Calculated properties

| Formula | Space group | Case | Theory | Remark | Result |
|---|---|---|---|---|---|
| amorphous InGaZnO4 of low density (5.24 g/cm³) | - | O atom (bonded to 2 In and 2 Zn; 3.62 Å from the defect) at an O vacancy (charge +2; the missing O was bonded to 1 In, 1 Ga and 1 Zn; nearest metals In at 2.3 Å, Zn at 2.4 Å, Ga at 2.8 Å, In at 3.1 Å and Ga at 3.4 Å) | LAK on r2SCAN geometries | such values missed their lab check; a learned potential made the glass | C_Q(¹⁷O) 3.68 MHz |
| 4H-carborundum | - | vacancy–boron defect pair (V$_{Si}$–B$_{Si}$), hh configuration (hexagonal Si site + hexagonal Si site), total magnetic moment 2 μB for q = -1 and 3 μB for q = -2, metastable configuration for q = -1 | DD-r2SCAN | may be a broken-symmetry spin state; the spin is unsure; the pair isn't bound at some charges; such barriers missed their lab check, and real ones can be far lower | ΔE$_{b}$ for electron capture, q = -1 (classical, from potential energy curves along the configuration coordinate) 1.96 eV; nonradiative electron capture barrier in the Marcus approximation, charge state -1 before capture 1.81 eV |
| C on S's site in free-standing monolayer MoSSe (Janus 2H) | - | - | rev-vdW-DF2 | - | favored charge state with the Fermi energy at the gap centre 0.00 e |
| methylated a-SiO$_{2}$ slab modeling SiOCH, bearing 2.8 Si-CH$_{3}$ groups and 1.4 OH groups per nm² | - | reaction O-H* + Ru(PhEt)(Et-chd) → O-Ru(PhEt)(Et-chd·H)* (Ru(PhEt)(Et-chd) = (1-ethyl-1,4-cyclohexadiene)(ethylbenzene)ruthenium) at a full inhibitor layer of acetic acid (bound by AcOH + OH* → C2H3O2* + H2O; 0.7 per nm²), 1.45 nm² periodic slab model | rev-vdW-DF2//r2SCAN+rVV10 | not checked against measurements; one patch of a glass that a learned potential made; the slab may have a lower form | apparent barrier (transition state vs. separated reactants) 1.16 eV; inhibitor-induced shift in transition-state energy (inhibited minus uninhibited surface, each at its best site) 0.62 eV; ΔE$_{rxn}$ (separated reactants → adsorbed products) 0.28 eV |
| the aqueous conversion of [Al(C3H5O3)(H2O)4]²⁺ (octahedral, singlet, ligand bound by 1 alcohol OH and 1 carboxyl O, protonated at coordinated alcohol O) to [Al(C3H5O3)(H2O)5]²⁺ (octahedral, singlet, ligand bound by 1 carboxyl O, protonated at alcohol O) | - | balanced by liquid water; ligand, in any protonation state: L-lactate | ωB97M-V/SMD//B3LYP-D4 with 12 explicit outer waters and a learned potential's vibrations | not checked against measurements; unsure by about 10 kJ/mol | standard Gibbs free energy change at 25 °C 35.0 kJ/mol |
| molybdenum | Im$\bar{3}$m | substitutional gold | r2SCAN meta-GGA | - | relaxation volume V$_{rel}$ calculated with a supercell of 216 lattice sites 1.6 Å^3; nearest defect atom–Mo distance 2.80 Å; net atomic charge of the Au defect atom from Bader analysis -1.15 e |
| baddeleyite (zirconium(IV) oxide) | - | cadmium substitutional on zirconium, lowest-energy structure taken separately for each charge | r2SCAN meta-GGA | not checked against measurements | trace of the relaxation volume tensor for q = -2, E$_{F}$ at the VBM 8.2 Å^3; relaxation volume at charge -2, Fermi level at the bottom of the conduction band 8.0 Å^3; biaxial strain coefficient of the formation energy ((001) plane, tensile strain positive) in charge state -2, Fermi energy at the valence-band maximum -178 meV/%; strain sensitivity of the charged-state formation energy at the VBM, q = -2, uniaxial tensile stress along [100], signed per unit tensile strain -107 meV/% |
| the gas-phase silylation Rh(EtCp)(chd) + SiH4 → Rh(SiH3)(chd) + EtCpH | - | EtCpH: 1-ethylcyclopentadiene, chd: 1,3-cyclohexadiene | transition-state theory with Eckart tunneling on r2SCAN-D4//ωB97X-D3(BJ) | not checked against measurements; part of the path wasn't followed, so the barrier may be higher | log10 of the high-pressure-limit rate constant (cm³ molecule⁻¹ s⁻¹) at 100 °C -33.2; log10 of the high-pressure-limit rate constant (cm³ molecule⁻¹ s⁻¹) at 200 °C -27.4; log10 of the high-pressure-limit rate constant (cm³ molecule⁻¹ s⁻¹) at 300 °C -23.9; log10 of the high-pressure-limit rate constant (cm³ molecule⁻¹ s⁻¹) at 400 °C -21.9 |
| p(2×2)-reconstructed clean Si(100) with buckled dimers | - | one impact of a neutral 5 eV F atom, normal incidence, impact parameters 1.79 Å to top-layer Si and 0.84 Å to Si at depth 1.4 Å, slab at 0 K, depth measured from the topmost host atom, positive inward | r2SCAN molecular dynamics | one trajectory, not a mean | instantaneous separation r between the projectile and its nearest neighbour at 1.2 fs 3.33 Å; instantaneous separation r between the projectile and its nearest neighbour at 9.1 fs 2.81 Å; instantaneous separation r between the projectile and its nearest neighbour at 16.6 fs 2.31 Å; instantaneous separation r between the projectile and its nearest neighbour at 23.6 fs 1.83 Å; instantaneous separation r between the projectile and its nearest neighbour at 30.6 fs 1.46 Å; instantaneous separation r between the projectile and its nearest neighbour at 32.9 fs 1.45 Å |
| clean Cu(111) surface | - | reaction MoCl5 → MoCl4* + Cl* at a full inhibitor layer of ethanol (bound by EtOH → C2H5O* + ½ H2; 4.7 per nm²), 1.48 nm² periodic slab model | optB88-vdW//r2SCAN+rVV10 | not checked against measurements; an unconfirmed saddle; the inhibitors move aside, over an unknown barrier | apparent barrier (transition state vs. separated reactants) -1.86 eV; activation barrier relative to the adsorbed state 0.43 eV; inhibitor-induced shift in transition-state energy (inhibited minus uninhibited surface, each at its best site) 0.58 eV |
| m-hafnium(IV) oxide | - | fluorine substitutional on oxygen, charge +1, on the O site with 3 Hf at 2.04 to 2.14 Å, atom: O with 4 Hf at 2.10 to 2.29 Å, 4.2 Å from the defect | r2SCAN meta-GGA | - | O Bader charge q (ground state) -1.34 e; Bader charge difference Δq of O (defective minus pristine crystal) 0.01 e |
| amorphous Al$_{2}$O$_{3}$ surface with an OH density of 7.2 nm⁻² | - | reaction [C2H5O]* + Ru(EtCp)2 → EtCp* + [C2H5O]Ru(EtCp) (Ru(EtCp)2 = bis(ethylcyclopentadienyl)ruthenium) at a full inhibitor layer of ethanol (bound by EtOH + OH* → C2H5O* + H2O; 5.4 per nm²), in-plane cell area 1.11 nm², pressure of the gas 10 Pa | transition-state theory on ωB97M-V//r2SCAN+rVV10 | not checked against measurements; from a constrained structure, not a true saddle; one patch of a glass that a learned potential made; the final products' energy is unknown; the slab has a lower form; with estimated vibrations | log10 of the net rate per site in s⁻¹ at 150 °C, ignoring competing reactions -51.7; log10 of the net rate per site in s⁻¹ at 250 °C, ignoring competing reactions -42.3; log10 of the net rate per site in s⁻¹ at 350 °C, ignoring competing reactions -35.9 |
| SiH$_{2}$Cl$_{2}$/Ge(100)-(2×1)-Cl (one Cl bonded to each dimer atom) | - | undissociated, 0.78 molecules/nm² | r2SCAN+rVV10 | - | shortest nonbonded distance from Si of the adsorbed species to Cl of the substrate surface 3.54 Å; largest change in silicon-hydrogen bond length on adsorption -0.003 Å; largest change in silicon-chlorine bond length on adsorption 0.003 Å |
| neon–mercury neutral-atom pair in isolation | - | lowest potential curve found, separated-atom asymptote set to zero | scalar-relativistic MP2 | not checked against measurements | interaction energy ΔE$_{int}$ at 0.25 Å 7694.6 eV; interaction energy ΔE$_{int}$ at 0.3 Å 4936.6 eV; interaction energy ΔE$_{int}$ at 0.35 Å 3325.8 eV; interaction energy ΔE$_{int}$ at 0.4 Å 2332.4 eV; interaction energy ΔE$_{int}$ at 0.45 Å 1678.6 eV; interaction energy ΔE$_{int}$ at 0.5 Å 1227.8 eV |
| carbon | Fd$\bar{3}$m | tensile axis ∥ [100], all other σ$_{ij}$ = 0 | r2SCAN meta-GGA | - | transverse strain ε_[010] under an applied tensile strain of 1% -0.1 %; transverse strain ε_[010] under an applied tensile strain of 2.5% -0.2 %; transverse strain ε_[010] under an applied tensile strain of 5% -0.3 %; transverse strain ε_[010] under an applied tensile strain of 7.5% -0.4 %; transverse strain ε_[010] under an applied tensile strain of 10% -0.4 %; transverse strain ε_[010] under an applied tensile strain of 12.5% -0.4 % |
| W surface vacancy on bcc W(111) | - | larger periodic cell containing 135 sites, ideal bulk-truncated surface | DFT (PBEsol) | not checked against measurements; this ideal face wouldn't be stable in equilibrium | formation energy relative to the bulk 0.72 eV |
| rutile TiO2 with 2 Y for Ti and 1 O vacancy in 8 formula units | - | lowest arrangement found, (110) film at +2% biaxial strain, space group Imm2, the ideal rutile cell's axes a ≤ b, single domain at 0 K and fixed strain | DFT-LDA | the same calculation in r2SCAN+rVV10 missed its lab check; for one orientation of the dopants; undoped rutile TiO2 comes out much too soft | average static permittivity ⟨ε$_{s}$⟩ 48.6; through-thickness static relative permittivity 14.5; static κ along the a axis 47.0; total (electronic + ionic) dielectric constant along b 47.0; static dielectric constant along c 51.8 |
| elementary step RhCl(CO)$_{2}$* + O* → RhCl(CO)* + CO$_{2}$* on Rh(211) | - | - | harmonic transition-state theory on RPBE//rev-vdW-DF2 | the saddle is only one stage's, and another may be higher; DFT didn't follow the whole path | log10 k$_{fwd}$ (s⁻¹ per site, unit coverages) at 200 °C -0.5; log10 k$_{fwd}$ (s⁻¹ per site, unit coverages) at 300 °C 1.8; log10 k$_{fwd}$ (s⁻¹ per site, unit coverages) at 400 °C 3.5; lg(k$_{rev}$/s⁻¹) at 300 °C, site-normalised, unit coverages 7.5 |
| (0001) surface of β-Si$_{3}$N$_{4}$ covered by 6.0 NH$_{2}$ and 6.0 NH per nm² | - | reaction N-H* + W(NtBu)2(NMe2)2 → N-W(NtBu)2(NMe2)* + HNMe2 (first ligand exchange), 1.50 nm² simulation cell | r2SCAN+rVV10 | - | r(W-N), bond formed, in the product geometry 1.98 Å |
| elemental ruthenium | P6$_{3}$/mmc | brittle cleavage along a (0001) sheet of Al solutes occupying Ru lattice sites, aluminum sheet concentration 3.95/nm², equivalent to 1 in every 4 primitive planar cells, neutral supercell, split at an interlayer distance of 2.13 Å | RPBE on rescaled r2SCAN geometries | not checked against measurements; may be of another magnetic state | rigid ΔW$_{sep}$ per Al atom (doped minus pure crystal) -0.82 eV; σ$_{max}$ of the rigid traction–separation curve (estimated at the r²SCAN peak position) 31.9 GPa; estimated change in peak cohesive stress (σ$_{max}$ − σ$_{max}$,pure)/σ$_{max}$,pure at the r2SCAN peak-traction opening -8.7 % |
| excess fluorine atom in a-Ta$_{4}$N$_{5}$ | - | in one cell, at the highest saddle of the easiest endless path, with nearby atoms Ta 2.18, Ta 2.21, N 2.29, N 2.42, N 2.43 Å away, without zero-point energy | RPBE on rescaled r2SCAN geometries | not checked against measurements; a most stable site has a host atom moved to another place, and a lower one may have been missed; for H in metallic glasses such barriers are mostly above the measured ones; a learned potential made the glass | activation energy for diffusion 3.44 eV |
| amorphous indium zinc oxide with an atomic In:Zn ratio of 1:3 | - | In atom (bonded to 5 O; 3.66 Å from the defect) at interstitial H (charge -1; as a hydroxyl; nearest metals In at 2.4 Å, Zn at 2.5 Å, Zn at 2.6 Å, Zn at 2.8 Å and Zn at 2.9 Å) | LAK on r2SCAN geometries | such values missed their lab check, which had only other elements; a learned potential made the glass; it may ionize in a larger cell; metals trap two of the electrons, and in HSE06 such forms are almost never as stable as charge +1; includes a lasting rearrangement of the glass | ¹¹⁵In quadrupolar coupling constant C_Q 133 MHz |
| RhCl(PF₃)₂ + HCOOH → Rh(HCOO)(PF₃)₂ + HCl (gas-phase protonolysis) | - | - | ωB97M-V//ωB97X-D3(BJ) | this method missed its lab check on activation energies; the saddle lies below the separated products | enthalpy of activation at 298 K (singlet pathway, from separated reactants) -35.0 kJ/mol |
| TiN (100), bare | - | reaction HfCl4 → HfCl3* + Cl* at a full inhibitor layer of aniline (bound by aniline → C6H6N* + ½ H2; 4.5 per nm²), less one molecule per cell,, in-plane cell area 1.78 nm², pressure of the gas 10 Pa | transition-state theory on r2SCAN+rVV10 | not checked against measurements; from a constrained structure, not a true saddle; the top may be a constrained point on the way into the layer; with estimated vibrations | Arrhenius E$_{a}$ of the reaction from the adsorbed state at 250 °C 0.55 eV; lg(A/s⁻¹) for the forward reaction of the adsorbed reactant, T = 250 °C 13.5; base-10 logarithm of the unimolecular rate constant from the adsorbed state in s⁻¹ at 250 °C 8.2; log10 of the back-reaction rate constant in s⁻¹ at 250 °C -11.2; log10 of the fraction of impinging molecules that react at 250 °C -2.7 |